Na2BaNBr (P4/mmm), +3% biaxial strain in the (110) plane
functional: PBE
density of states within about 0.2 eV of the Fermi level: 0.254 states/eV per atom

NbSiC$_2$ (No. 156), +1.5% uniaxial strain along [1-100]
functional: PBE
density of states within about 0.2 eV of the Fermi level: 0.223 states/eV per atom